LAK on r2SCAN geometries run on reduced-density amorphous InGaZnO4 (ρ = 4.75 g cm⁻³), Ga atom (bonded to 4 O at 1.81 to 1.89 Å) (the lower in coupling of 2 such), defect-free quenched configuration #7 (remark: such values missed their lab check; a learned potential made the glass) finished: ⁷¹Ga quadrupole coupling constant (C_Q) = -17.0 MHz